Simulation summary

## Na4Pm3SmS8 in R-3m, rhombohedral
DFT-r2SCAN results
ΔE_f: -2.10 eV per atom

## 9M-BaIrO3
DFT-r2SCAN results
mass per unit volume: 8.94 g/cm3
expt.: BaIrO3 (9R, C2/m): density = 8.84 g/cm³ (crystallographic density)